| Crystal | Space group | System | Method | Remark | Result |
|---|---|---|---|---|---|
| a-SiO2 with a surface OH coverage of 4.1 per nm² | - | inhibitor layer of 1,2,4-triazole (bound by triazole + OH* → C2H2N3* + H2O), 1.45 nm² supercell | r2SCAN+rVV10 | this method missed its lab check on layers' densities and losses; one patch of a glass that a learned potential made; the slab has a lower form; this layer may not form | reaction energy per added molecule (from 0 to 0.7 per nm²) 0.08 eV; reaction energy per added molecule (from 0.7 to 1.4 per nm²) 0.65 eV; reaction energy per added molecule (from 1.4 to 2.1 per nm²) 0.34 eV; reaction energy per added molecule (from 2.1 to 2.8 per nm²) 0.67 eV |
| splitting of surface-bound SiI3OC(CH3)(CHC(CH3)(O)) into acac* and SiI3* on the Ni/Si-terminated (111) facet of NiSi | - | acac: acetylacetonate | rev-vdW-DF2 | not checked against measurements; a lower, chelated state may have been missed | reaction energy (each species adsorbed separately) -1.19 eV |
| monoclinic (P21/c) HfO2 with In on 6.25% of the cation sites and compensating vacancies on 1.56% of the O sites | - | clamped to the polar phase's (111) plane at 0% biaxial strain, in its own lowest orientation, one quasi-random Hf30In2O63 cell | r2SCAN+rVV10 | the monoclinic phase is strongly distorted | density 9.769 g/cm³; effective polar phonon frequency 269 cm-1 |
| gas-phase reaction Ga(OEt) → GaH + MeCHO | - | - | CCSD(T)//PBE0-D3(BJ) | not checked against measurements; the saddle lies below the separated products | activation enthalpy at 298 K (one step) 167.8 kJ/mol |
| trigonal Ta2C | P-3m1, trigonal | point defect H_i, energetically most favorable site, gaseous H2 as the H reservoir | RPBE on rescaled r2SCAN geometries | not checked against measurements | solution energy (without zero-point energy) -0.11 eV; solution energy (with zero-point energy from r2SCAN) 0.01 eV |
| the gas-phase dissociation MoO2Cl2⁺ → MoO2Cl + Cl⁺ | - | - | ωB97M-V//ωB97X-D3(BJ) | not checked against measurements | dissociation energy at 0 K 5.42 eV |
| an interstitial O2 molecule in amorphous InGaZnO4 | - | charge -2, as a peroxide ion, with O bonded to Ga at 2.15 Å, In at 2.24 Å, In at 2.49 Å, and O bonded to Ga at 1.97 Å, Zn at 2.07 Å | DFT (r2SCAN) | a learned potential made the glass | O-O bond length 1.447 Å; highest harmonic wavenumber of the defect's atoms, with the host held 954 cm-1; mean Bader charge of that O -0.72 e |
| amorphous In-Ga-Zn-O (In:Ga:Zn = 2:1:2) | - | O atom (bonded to 2 In, 1 Ga and 1 Zn; 3.30 Å from the defect) at interstitial H (charge -1; as a hydroxyl; nearest metals Ga at 2.3 Å, In at 2.4 Å, In at 2.6 Å, Zn at 2.7 Å and In at 2.9 Å) | LAK on r2SCAN geometries | such values missed their lab check; a learned potential made the glass; metals trap two of the electrons, and in HSE06 such forms are almost never as stable as charge +1 | quadrupole coupling C_Q of ¹⁷O -1.97 MHz |
| amorphous In-Ga-Zn-O (In:Ga:Zn = 3:1:2) | - | O atom (bonded to 1 In, 1 Ga and 1 Zn; 3.30 Å from the defect) at an O vacancy holding one H (charge +1; as H on metal; the missing O was bonded to 3 In; nearest metals In at 2.0 Å, In at 2.3 Å, In at 2.5 Å, Zn at 3.6 Å and In at 3.7 Å) | DFT (r2SCAN) | such values missed their lab check; a learned potential made the glass | quadrupole coupling C_Q of ¹⁷O 4.67 MHz; field-gradient asymmetry η 0.56 |
| interstitial O in amorphous Ga-Zn oxide (Ga:Zn = 1:1) | - | at a site where it rests at charge 0 as a peroxide ion, with O bonded to Ga at 1.94 Å, Zn at 2.05 Å, Zn at 2.06 Å, and O bonded to Zn at 1.95 Å, Zn at 2.33 Å, Zn at 2.41 Å, Fermi level at the conduction band minimum, against ½O2 | DFT (r2SCAN) | a learned potential made the glass; not checked against measurements, and a related check on crystals missed; one site in one model | formation energy (charge 0) 0.89 eV; formation energy (charge -2) -1.24 eV |
| otherwise H-passivated Si(001)-2×1 surface | - | reaction SiH2Cl* → SiH* + HCl(g) (elimination from an adsorbed fragment; the group's Cl leaves with one of its own H atoms) at the two atoms of one dimer (Si-SiH2Cl and Si-H), 2.36 nm² surface cell | ωB97M-V//r2SCAN+rVV10 with a CCSD(T) cluster correction | not checked against measurements | activation barrier (from the start of the path) 3.17 eV; reverse barrier (from the adsorbed products) 0.45 eV |
| an O vacancy in a stack of amorphous HfO2 between TiN(001) electrodes | - | 2.2 Å from the electrode's outer plane at interface 2, at a site bonded to 3 Hf + 1 Ti, 8.6×10¹³ per cm² | LAK | one site in one model; the defect moves or rebonds away from this site | number of Bader electrons that the electrode gains from the defect 1.12 |
| Ti_3/Gr | - | putative global minimum, unreacted with the surface | r2SCAN+rVV10 | this method missed its lab check | binding energy per atom against isolated adatoms (positive if bound) 1.12 eV; energy to detach one atom as an isolated adatom 1.86 eV; energy per atom relative to the bulk metal 2.28 eV; binding energy per atom against free atoms (positive if bound) 2.59 eV |
| N-precovered Rh(111) (6.0 N per nm²) with adsorbed N(CH3)2 | - | surface cell area 1.01 nm² | optB88-vdW//rev-vdW-DF2 | the same calculation in rev-vdW-DF2 missed its lab check on clean surfaces; the layer has a lower arrangement that the search missed | formation energy (against CH4(g), NH3(g) and H2(g)) 1.55 eV; change in adsorption energy from the clean surface (positive if weaker) 0.45 eV |
| gaseous xenon difluoride (XeF2) | - | F atom (bonded to Xe; one of 2 alike), isolated molecule | HSE06 ΔSCF on r2SCAN+rVV10 geometries | its lab check passed, but lacked some of these elements | core-level F 1s binding energy (from the vacuum level, calibrated to one measured line) 691.22 eV; core-level F 1s binding-energy shift (relative to F bonded to H in gaseous HF) -3.09 eV |
| wurtzite GaN with Ge on 6.25% of the cation sites and compensating vacancies on 2.08% of the cation sites | - | stress-free, one quasi-random Ga44Ge3N48 cell, uniform polarization reversal through the layered hexagonal structure | r2SCAN+rVV10 | not checked against measurements | switching barrier 451.7 meV per formula unit; energy of the reversed state relative to the start, with the dopants left in place -0.1 meV per formula unit; spontaneous polarization (half the charge switched along c) 134.8 μC/cm² |
| zincblende InAs | - | point defect Be_In, q = -1, without phonon-carrier scattering | r2SCAN + T-matrix and Boltzmann transport | this method missed its lab check on dopants that give free carriers; the defect's scattering is probably a little low; the host's gap nearly or wholly closes in this functional | lattice thermal conductivity at 300 K (1e17 defects/cm³) 24.2 W/(m K); lattice thermal conductivity at 300 K (1e18 defects/cm³) 24.0 W/(m K); lattice thermal conductivity at 300 K (1e19 defects/cm³) 22.8 W/(m K); lattice thermal conductivity at 300 K (1e20 defects/cm³) 16.7 W/(m K); lattice thermal conductivity at 300 K (1e21 defects/cm³) 7.51 W/(m K) |
| rhombohedral YOF | R-3m | H on F's site, with the pure elements as reservoirs | r2SCAN with HSE06 band edges | not checked against measurements | formation energy with Fermi level in mid gap 5.23 eV; most stable charge with Fermi level in mid gap 0.00 e |
| CH3C(C)CHC(CH)CH3* + O* -> CH3C(C)CHC(C)CH3* + OH* on Ru (0001) | - | - | rev-vdW-DF2 | not checked against measurements | reaction energy (each species adsorbed separately) 0.33 eV |
| cubic Ir | Fm-3m, cubic | H atoms randomly occupying interstitial sites, 5.8 for every 100 atomic sites of the perfect crystal | r2SCAN on PBEsol geometries | - | density of states at the Fermi level 0.82 states/(eV atom) |
| polar orthorhombic HfO2 with Te substituting for 12.5% of the cations | - | fully relaxed at zero stress, one Hf28Te4O64 special quasirandom structure, uniform switching path that exchanges the polar and spacer layers | r2SCAN+rVV10 | this method missed its lab check; real films switch at far lower fields | intrinsic coercive field from the path's steepest slope (forward) 17.9 MV/cm; intrinsic coercive field from the path's steepest slope (backward) 16.0 MV/cm |
| carbon interstitial (C_i) in the vicinity of the SiO2–4H-SiC(1-100) interface | - | in amorphous SiO2, 5.7 Å from interface 1, coordinated by 1 O and 1 Si in charge state +2 and by 1 O and 2 Si in charge state -2 | HISS | one site in one model; includes a wider rearrangement of the stack; the same calculation in HSE06 missed its lab check | transition level above valence band of 4H-SiC (+2/0) 0.67 eV |
| the reaction W((CH3)3CN)2* → W(CH3C(CH2)(CH3)N)((CH3)3CN)* + H* on W(110) | - | - | harmonic transition-state theory on r2SCAN+rVV10//rev-vdW-DF2 | the same calculation in rev-vdW-DF2 missed its lab check on barriers | log10 of the forward rate constant in s⁻¹ (200 °C) 8.2; log10 of the forward rate constant in s⁻¹ (300 °C) 8.8; log10 of the forward rate constant in s⁻¹ (400 °C) 9.2 |
| the reaction HF* → F* + H* on Mo(110) precovered with 10.7 O per nm² | - | 1.12 nm² cell | RPBE//rev-vdW-DF2 | the layer has a lower arrangement that the search missed | activation barrier from the adsorbed reactant 0.83 eV; energy of the transition state relative to the gas-phase reactant 0.79 eV; energy of the transition state less that on the clean surface, both relative to the gas 0.67 eV |